formula  space group  functional  result
ScMo2Fe9  R-3m  r2SCAN  plasma frequency 2.93 eV; rms Fermi velocity 2.60 ×10⁵ m/s; resistivity times mean free path 16.1 ×10⁻¹⁶ Ω m²; lowest plasma frequency 2.88 eV; highest plasma frequency 2.96 eV; resistivity times mean free path along best axis 15.3 ×10⁻¹⁶ Ω m²
Ba₂TmInSe₅  Cmc2₁  r2SCAN+rVV10  distance to the next valence band 0.01 eV
bartelkeite (PbFeGe₃O₇(OH)₂·H₂O)  -  r2SCAN+U  elastic constant (C11) 185 GPa; elastic constant (C12) 63.9 GPa; elastic constant (C13) 65.1 GPa; elastic constant (C22) 193 GPa; elastic constant (C23) 77.6 GPa; elastic constant (C33) 141 GPa
BaSrSb₃  Pnna  r2SCAN+rVV10  volume 35 Å³ per atom